Computed values

When the reaction Ru(cyclo[C(C(CH3)2)CHCHC(CH3)CHCH])(tmm)* → Ru(tmm)* + cyclo[C(C(CH3)2)CHCHC(CH3)CHCH]* on Ru(0001) (tmm: trimethylenemethane) is calculated with optB88-vdW//rev-vdW-DF2 (remark: the same calculation in rev-vdW-DF2 missed its lab check), the activation barrier from the adsorbed reactant is 0.80 eV. When SrPd5 (P6/mmm) is calculated with RPBE (remark: not checked against measurements), the ballistic conductance per area (across the (0001) plane) is 0.806 ×10¹⁵ S/m², the ballistic conductance per area (across the (10-10) plane) is 0.561 ×10¹⁵ S/m², the ballistic conductance per area (across the (11-20) plane) is 0.571 ×10¹⁵ S/m², the ballistic conductance per area (across the (10-11) plane) is 0.780 ×10¹⁵ S/m² and the ballistic conductance per area (mean over all planes) is 0.704 ×10¹⁵ S/m². When the band of the antisymmetric Si-O stretch of O bonded to two Si (one mode per cell) at the reacting site after the step O-SiH3* + H2O → O-SiH2(OH)* + H2 (earlier: SiH3(NiPr2) binds at O-H and loses NiPr2 as HNiPr2) on hydroxylated α-cristobalite SiO2(101) (single silanols, 4.9 OH/nm²) (1.6 nm² per periodic cell) is calculated with PBEsol (remark: the product may have lower forms), the mean length of the stretching bonds is 1.622 Å. When N substituting for Si in an off-center position in diplatinum silicide (No. 139) is calculated with PBEsol + defect scattering theory (remark: not checked against measurements; spin-orbit coupling would change it), the residual resistivity in the dilute limit (averaged over directions) is 11.2 μΩ cm per at.%. We ran transition-state theory on rev-vdW-DF2//r2SCAN+rVV10 on the reaction [C5H13O2Si]* + Ru(tmm)(CO)3 → [C5H13O2Si]Ru(tmm)(CO)2* + CO (Ru(tmm)(CO)3 = tricarbonyl(trimethylenemethane)ruthenium) at a full inhibitor layer of trimethoxy(propyl)silane (bound by Si(nPr)(OMe)3 + H* → SiC5H13O2* + CH4O; 2.5 per nm²), less one molecule per cell, on amorphous HfO2 with 6.7 OH per 100 Å² of surface (supercell area 1.19 nm², p_gas = 10 Pa) (remark: not checked against measurements; an unconfirmed saddle; one patch of a glass that a learned potential made; with estimated vibrations) and found that its log10 of the rate constant of the reaction from the adsorbed state in s⁻¹ (250 °C) is -5.7. When a neutral Mg atom on Ga's site in H-terminated GaN(0001)-(2×2) with N adatoms (in-plane supercell area 1.05 nm²) is calculated with rev-vdW-DF2//r2SCAN+rVV10 (remark: r2SCAN+rVV10 missed its lab check; includes a rearrangement of the surface; other bonds change too; the polar slab has an unscreened field), the segregation energy from the fifth atomic layer to the top atomic layer (a covered site) (negative if favourable) is 0.04 eV. We ran r2SCAN ΔSCF on r2SCAN+rVV10 geometries on an F atom (in F3S, which has no bond to the surface; bonded to S; one of 3 alike) of reacted SF6 (split into F3S (with no bond to the surface) and 3 × F (on Cu)) on uncovered (111) face of copper (areal coverage of 1.14 per square nanometer) (remark: its lab check passed, but had no case like this; other products may be lower; a charge-transfer final state, so the main line may lie higher) and found that its core-level F 1s binding energy (from the Fermi level, calibrated to one measured line) is 687.53 eV. We ran r2SCAN+rVV10 on a gain peak (mostly the less bonded N-H stretch of hydrogen-bonded NH2 bonded to Al) in the infrared difference spectrum (after less before, reacting groups only, field normal to the surface, 20 cm-1 line width) of the step N-H* + SiMe3(NMe2) → N-SiMe3* + HNMe2 on (10-10) face of AlN whose topmost Al atoms each carry one NH2 and whose topmost N atoms each carry one H (0.9 nm² per periodic cell) (remark: the product may have lower forms) and found that its harmonic wavenumber is 3590 cm-1. We ran HSE06 on r2SCAN geometries on a Zn atom (bonded to 4 O; 2.76 Å from the defect) at an O vacancy (charge +2; the missing O was bonded to 2 In and 1 Zn; nearest metals In at 2.3 Å, Zn at 2.3 Å, In at 2.7 Å, Zn at 2.8 Å and Zn at 2.9 Å) in amorphous ternary oxide containing indium and zinc in a mole ratio of 1 to 3 (remark: such values missed their lab check; a learned potential made the glass) and found that its quadrupole coupling C_Q of ⁶⁷Zn is 18.3 MHz. We ran HSE06+rVV10 on r2SCAN+rVV10 geometries on isolated Ru atom on a suspended pristine GaS monolayer (remark: the same calculation in r2SCAN+rVV10 missed its lab check; the highest hop lies on one face, not in the crossing) and found that its energy relative to the free atom (at the transition state for passing through) is -1.25 eV. We ran HSE06 (relaxed in HSE06) on an interstitial N2 molecule in amorphous In-Ga-Zn oxide (In:Ga:Zn = 4:1:1) (at a site beside a void where it rests at charge 0 as an N2 molecule, with N bonded to no metal, and N bonded to no metal, Fermi level at the conduction band minimum, against N2 gas) (remark: a learned potential made the glass; not checked against measurements; without dispersion; one site in one model) and found that its formation energy (charge 0) is 1.85 eV. When adsorbed CH2C(O)CHC(CH2)O on Rh(211) is calculated with rev-vdW-DF2 (remark: this method missed its lab check), the formation energy (against CH4(g), H2O(g) and H2(g)) is 4.27 eV. When Co(PF3)4 on the Al/Co-terminated (110) surface of CoAl is calculated with rev-vdW-DF2 (remark: this method missed its lab check), the formation energy (against Co(s), HF(g), PH3(g) and H2(g)) is -9.30 eV. When F on O's site in alpha-Al2O3 (R-3c) (charge -1, F relaxed off the site, like an interstitial beside a vacancy, no free-carrier scattering, 1e20 defects/cm³) is calculated with HSE06 (partly with r2SCAN force constants) + T-matrix and Boltzmann transport (remark: the same calculation in r2SCAN missed its lab check on dopants that give free carriers), the mean phonon-defect scattering rate from the mass change alone (2 THz) is 0.00087 ns⁻¹, the mean phonon-defect scattering rate from the mass change alone (3 THz) is 0.0045 ns⁻¹, the mean phonon-defect scattering rate from the mass change alone (4 THz) is 0.014 ns⁻¹, the mean phonon-defect scattering rate from the mass change alone (6 THz) is 0.082 ns⁻¹, the mean phonon-defect scattering rate from the mass change alone (8 THz) is 0.21 ns⁻¹ and the mean phonon-defect scattering rate from the mass change alone (12 THz) is 5.6 ns⁻¹. We ran PBEsol on polar orthorhombic (Pca21) HfO2 with Gd on 6.25% of the cation sites and compensating vacancies on 1.56% of the O sites ((001) film at -3% biaxial strain, one quasi-random Hf30Gd2O63 cell, single domain, axis 1 the long one and 3 along the polarization as counted from fluorite) (remark: not checked against measurements; functionals disagree widely) and found that its piezoelectric constant d33,f of a clamped film (along its normal) is -1.47 pm/V. When Au substituting for Se in free-standing monolayer 2H-MoSe2 is calculated with HSE06 (remark: such sites, shapes and spins missed their lab check), the net spin moment (charge -1) is 2 μB, the distance from the Au atom to its nearest neighbour, Mo (charge -1) is 2.75 Å and the Bader charge of the Au atom (charge -1) is -0.31 e. We ran RPBE ΔSCF on r2SCAN+rVV10 geometries on a surface Co atom (bonded to 9 Co, and to O of the adsorbate; 0.1 Å above the adsorbate-free surface's top heavy atom; one of 3 alike) beside adsorbed atomic O on uncovered (0001) face of cobalt (areal coverage of 1.19 per square nanometer) (remark: its calibration, in a metal, may not carry over; about the mean of a spin-split line) and found that its core-level Co 2p3/2 binding energy (from the Fermi level, calibrated to one measured line) is 778.31 eV. We ran scalar-relativistic r2SCAN on a two-atom system of uncharged F and Hg in free space (lowest state found, E_int/Vnn, with Vnn the nuclear repulsion energy) (remark: not checked against measurements) and found that its screening function (0.25 Å apart) is 0.168, its screening function (0.3 Å apart) is 0.129, its screening function (0.35 Å apart) is 0.101, its screening function (0.4 Å apart) is 0.0811, its screening function (0.45 Å apart) is 0.0656 and its screening function (0.5 Å apart) is 0.0532. We ran r2SCAN+rVV10 on rev-vdW-DF2 geometries on an ordered monolayer of the carboxylic acid C13H26O2 (R-COOH → RCOO* + ½ H2, R = dodecyl) on bare Ag(111) (5.56 molecules per nm², 2 per cell) (remark: not checked against measurements) and found that its reaction energy per molecule (from the uncoated surface and the gas, negative if favourable) is -1.47 eV and its work function of the uncoated surface is 4.53 eV. When Al(CH3)2Cl* dissociation to Al(CH3)2* + Cl* at the (321) surface of molybdenum is calculated with harmonic transition-state theory on r2SCAN+rVV10//rev-vdW-DF2 (remark: the same calculation in rev-vdW-DF2 missed its lab check on barriers; it probably has a faster way to split; no saddle, as the path falls straight to the products), the log10 of the backward rate constant in s⁻¹ (300 °C, per site at unit coverages) is 5.8 and the log10 of the reaction probability per collision from the gas (300 °C) is 0.0. We ran HSE06 on r2SCAN geometries on an O atom (bonded to 2 In and 2 Zn; to 2 In and 3 Zn without the defect; 2.92 Å from the defect) at an O vacancy (charge +2; the missing O was bonded to 1 In and 3 Zn; nearest metals Zn at 2.0 Å, Zn at 2.2 Å, Zn at 2.5 Å, In at 2.6 Å and Zn at 3.4 Å) in amorphous In-Zn oxide (In:Zn = 1:1) (remark: such values missed their lab check; a learned potential made the glass) and found that its quadrupole coupling C_Q of ¹⁷O is 3.53 MHz. We ran HSE06-D3//r2SCAN+rVV10 on clean beta-phase Ga2O3(010) substrate after CH4 adsorption (0.73 intact molecules per nm²) (remark: the surface is metastable, as it has a lower form) and found that its adsorption energy (negative if bound) is -0.34 eV. We ran HSE06 on interstitial H near the a-Al2O3/a-SiO2 interface (0.3 Å from interface 2 in a-SiO2, bonded to 1 O for q = +1 and to 1 Al for q = -1, EF at the VBM of a-Al2O3, relative to H2 molecules) (remark: one site in one model; its depth differs with its charge; not checked against measurements) and found that its formation energy (charge +1) is -2.91 eV and its formation energy (charge -1) is 4.80 eV. We ran HSE06 on r2SCAN geometries on an O atom (bonded to 2 In and 1 Ga; 2.55 Å from the defect) at interstitial H (charge -1; as H on metal; nearest metals Zn at 1.7 Å, In at 1.8 Å, Ga at 2.9 Å, Zn at 3.0 Å and In at 3.2 Å) in InGaZnO4 in the amorphous state (remark: such values missed their lab check; a learned potential made the glass; usually not the lowest form at this charge; includes a lasting rearrangement of the glass) and found that its quadrupole coupling C_Q of ¹⁷O is 5.15 MHz.